First-principles data

monoclinic HfO₂(001) after amination, with bridge-bonded NH₂ at 3.8 nm⁻² and bridge-bonded OH at 3.8 nm⁻², F atom (bonded to B, and to Hf of the surface) of intact adsorbed BF3, adsorbate coverage of 0.95 per nm² by PBEsol ΔSCF on r²SCAN+rVV10 geometries (remark: not checked against measurements; the surface is metastable, as it has a lower form) → chemical shift ΔE_b of the fluorine 1s binding energy relative to fluorine bonded to boron in BF₃ vapour -4.36 eV